[a collision-limit estimate on r2SCAN-D4//PBE0-D3(BJ)] gas-phase reaction InMe3 → InMe2 + Me (remark: not checked against measurements): upper-bound log10 k(p→∞) at 200 °C, with k in s⁻¹ = -8.1, upper-bound log10 k(p→∞) at 300 °C, with k in s⁻¹ = -3.5, upper-bound log10 k(p→∞) at 400 °C, with k in s⁻¹ = -0.2
[CCSD(T)//ωB97X-D3(BJ)] gas-phase EI fragmentation pathway CF3 + e⁻ → CF2 + F⁺ + 2e⁻ (remark: not checked against measurements): 0 K thermochemical threshold energy = 20.87 eV
[ωB97M-V//ωB97X-D3(BJ)] gas-phase ion-pair formation e⁻ + TiCl(OEt) → TiCl⁻ + OEt⁺ (rearranged) + e⁻ (remark: not checked against measurements): 0 K thermochemical threshold energy = 9.84 eV
[CCSD(T)//ωB97X-D3(BJ)] gaseous NiF3, name: nickel trifluoride (remark: not checked against measurements; a ground state's spin is unsure): adiabatic IP = 13.60 eV
[HSE06-D3//r2SCAN+rVV10] AlMe3 adsorbed on β-Si3N4(0001) with 6.0 NH2 and 6.0 NH per nm², coverage 0.67 per nm², intact (remark: not checked against measurements): energy of adsorption from one-half of an isolated hexamethyldialuminum molecule = -1.04 eV
[r2SCAN ΔSCF on r2SCAN+rVV10 geometries] Mo(110), with half a layer of O in threefold hollows (2×1), surface Mo atom (bonded to O and 10 Mo, and to O of the adsorbate; 1.1 Å below the adsorbate-free surface's top heavy atom) beside intact adsorbed MeSO3H, coverage 0.89 per nm² (remark: its lab check passed, but had no case like this; at best metastable, as a reacted form is lower): Fermi-referenced Mo 3d5/2 XPS binding energy calibrated to a single measured peak = 228.20 eV, Mo 3d5/2 chemical shift referenced to the substrate's own Mo 3d5/2 line = 0.31 eV, Mo 3d5/2 CLS in the initial-state approximation, relative to the substrate peak = 0.46 eV, core-hole screening contribution to the Mo 3d5/2 BE shift relative to the substrate signal = -0.15 eV
[r2SCAN meta-GGA] P21/c monoclinic phase of Hf0.5Zr0.5O2 with Ga dopants at 12.5% of cation sites and charge-neutralizing O vacancies at 3.12% of sites, epitaxially strained to the (111) plane of the polar phase at +2% biaxial strain, in its own lowest-energy orientation, single Hf14Zr14Ga4O62 SQS (remark: not checked against measurements): direction-averaged clamped-strain static permittivity = 19.9, strain-clamped static relative permittivity normal to the film, long axis at about 55° and twofold axis at about 55° to the normal, which lies in the obtuse angle = 20.7, average high-frequency dielectric constant ε∞ = 4.71, lowest eigenvalue of the clamped static dielectric tensor = 17.8, intermediate principal clamped static permittivity ε^S = 20.7, ε_max^S (static, largest principal value) = 21.2
[harmonic transition-state theory on RPBE//rev-vdW-DF2] decomposition of adsorbed CH3CHCH to adsorbed CH2CHCH and adsorbed H on the silicon-terminated (10-11) face of hexagonal MoSi2: log10 of the forward rate constant in s⁻¹ at 200 °C = 1.1, log10 of the forward rate constant in s⁻¹ at 300 °C = 3.2, log10 of the forward rate constant in s⁻¹ at 400 °C = 4.6, log10 of the reverse rate constant in s⁻¹ at 300 °C, per site at unit coverages = 4.3
[r2SCAN+rVV10 on rev-vdW-DF2 geometries] adsorbate-free Cu(100) surface, ordered monolayer of the phosphonic acid C12H27O3P (R-PO(OH)2 → RPO3* + H2, R = dodecyl), grafting density 4.51 molecules/nm², 2 per simulation cell (remark: not checked against measurements): SAM formation energy per molecule vs the unfunctionalized surface and gas-phase precursor (negative if exothermic) = -2.34 eV, bare-substrate work function = 4.65 eV
[RPBE+D4] Co solute at the Ru(0001)∥BLG coincidence-lattice interface, interfacial area of 0.82 nm² per solute, 13:16 surface-cell matching, rotated 13.9°, strains of -1% and -1% applied to the graphene (remark: the same calculation in r2SCAN missed its lab check; an idealized interface, with no sites tried inside the graphene): segregation-induced change in the ideal work of separation per solute atom left on the graphene side (Rice-Wang, negative = embrittling) = 4.58 eV
[PBE0-D3(BJ)//ωB97X-D3(BJ)] the reactant complex of the gas-phase abstraction Si(CH3)3(N(CH3)2) + OH → Si(CH3)3(N(CH2)(CH3)) + H2O, doublet (remark: not checked against measurements): enthalpy relative to the separated reactants at 298 K = -40.3 kJ mol⁻¹
[r2SCAN+rVV10] PSG with a 1:8 P:Si atomic ratio (modeled as Si32P4O74), reaction Si-O + HCl → Si-Cl + H-O of one molecule with one Si-O bond, at one 1.63 Å bond picked for a low product, with the attacked Si bonded to 4 O, and the leaving O to 2 Si at an angle of 137° to the bond, at the transition state (remark: the glass is a bond-switching model): net atomic charge on the attacked Si (Bader) = 3.23 e, Bader effective charge of the departing O atom = -1.54 e, net Bader charge on the reacting molecule's Cl = -0.71 e, atoms-in-molecules (AIM) net charge of the transferred hydrogen = 0.65 e
[RPBE-D3//r2SCAN+rVV10] Mo(CO)6 adsorbed on hydroxylated hexagonal La2O3(0001), with 10.0 OH per nm², coverage 0.83 per nm², intact (remark: not checked against measurements; one of several forms of this termination; the surface is metastable, as it has a lower form; a bond of the surface opens): binding energy to the surface (negative if bound) = -1.04 eV
[optB88-vdW//rev-vdW-DF2] ScCpCl adsorbed on Al/Sc-terminated Al3Sc(111) (remark: the same calculation in rev-vdW-DF2 missed its lab check): energy of formation from Sc(s), CH4(g), HCl(g) and H2(g) = 0.95 eV
[B2GP-PLYP-D3(BJ)//ωB97X-D3(BJ)] gaseous ZnEt(OEt), name: ethoxo(ethyl)zinc (remark: not checked against measurements): vertical IE = 9.31 eV, adiabatic IP = 8.90 eV
[ωB97X-D3(BJ)] gaseous ReO2F3, name: trifluorodioxorhenium: vibrational zero-point energy = 0.390 eV, lowest harmonic frequency = 95 cm⁻¹, harmonic wavenumber of the highest-frequency mode = 1128 cm⁻¹